DFT results

Compound, Space group, Case, Theory, Remark, Result
Na2ZnPO5H, P21/c, T/K = 300, r²SCAN, -, four phonon percent of heat carrying phonons scattering 12; tunnelling percent of conductivity 31
"film of MgGeAs2(101) (I-42d) on CuInSe2(101) (I-42d), lattice match 2", -, -, r2SCAN+rVV10, -, work of separation 0.81 J/m²; interface dipole -0.12 eV
C2H6Ag2N12, C2/c, -, r2SCAN + SOC, "The undoped crystal's own electrons and holes change the coefficient by 10 μV/K or more up to 10¹⁸ per cm³ at 600 K and up to 10¹⁹ at 900 K, and the second set's often at heavier doping and lower temperature too. Those values hang on the gap, and on giving electrons and holes the same relaxation time. r2SCAN usually makes a gap too narrow. HSE06 gives these bands a gap of 1.70 eV", undoped conductivity over relaxation time (600 K) 0.0044 ×10¹⁸ per Ω m s; undoped conductivity over relaxation time (900 K) 0.075 ×10¹⁸ per Ω m s
V5Ir, Cmmm, -, r²SCAN, -, field gradient Vzz (Ir) 25.4 ×10²¹ V/m²; field gradient's asymmetry (Ir) 0.19; quadrupole coupling size (Ir) 501 MHz; highest NQR line (Ir) 252 MHz
MnAg2TeO6, R3, T/K = 300, r2SCAN+U, -, cubic forces at classical thermal displacements percent of harmonic 15; four phonon percent of heat carrying phonons scattering 15; tunnelling percent of conductivity 11
Ge3TeSe2, P3m1, "Te on the Ge site (Te_Ge), Wyckoff position 1b at (1/3, 2/3, 0.32)", HSE, further charges may be stable, transition level above valence band (+2/0) 0.28 eV; transition level below conduction band (+2/0) 0.42 eV
alpha-GeTe, R3m, Al on Ge's site, DD-RSH-CAM, -, transition level above valence band (+1/0) 0.13 eV; transition level below conduction band (+1/0) 0.43 eV; transition level above valence band (0/-1) 0.25 eV; transition level below conduction band (0/-1) 0.32 eV
film of 4H SiC(11-20) on In2O3(100) (Ia-3), -, -, r2SCAN+rVV10, -, work of separation 1.97 J/m²; interface dipole 0.30 eV